Simulation summary

compound, theory, remark, "ΔEf (references: CH4(g), NH3(g), SiH4(g), HF(g), H2(g)) [eV]"
SiFN(CH3)2 on the Ni/Si-terminated NiSi(010) surface (b < a < c setting), r2SCAN+rVV10//rev-vdW-DF2, the same calculation in rev-vdW-DF2 missed its lab check, -1.67